Computed values

Task: estimate the transition-state theory on r2SCAN+rVV10 result for the reaction Hf(OiPr)4 → Hf(OiPr)3* + OiPr* (Hf(OiPr)4 = tetraisopropoxohafnium) at a full inhibitor layer of butanethiol (bound by BuSH → C4H9* + S* + ½ H2; 2.7 per nm²) on bare W(110) slab (1.48 nm² supercell, gas pressure 10 Pa) (remark: not checked against measurements; an unconfirmed saddle; the inhibitors move aside, over an unknown barrier; the product can fall back, so it assumes a further step that takes 1 s; with estimated vibrations).
Answer: log10 of the net turnover frequency in s⁻¹ at 150 °C, neglecting competing reactions -7.7, log10 of the net turnover frequency in s⁻¹ at 250 °C, neglecting competing reactions -8.7 and log10 of the net turnover frequency in s⁻¹ at 350 °C, neglecting competing reactions -10.3

Task: estimate the ωB97M-V//PBE0-D3(BJ) result for the gas-phase reaction BiF3 + H2O → BiF2(OH) + HF (remark: not checked against measurements; the saddle lies below the separated products; the barrier from the reactants' complex may be much higher).
Answer: single-step enthalpy of the transition state relative to separated reactants at 298 K 5.5 kJ mol⁻¹, ΔG‡ (298 K, 1 bar), one step, relative to separated reactants 48 kJ mol⁻¹, ΔG‡ (500 K, 1 bar), one step, relative to separated reactants 78 kJ mol⁻¹ and ΔG‡ (700 K, 1 bar), one step, relative to separated reactants 108 kJ mol⁻¹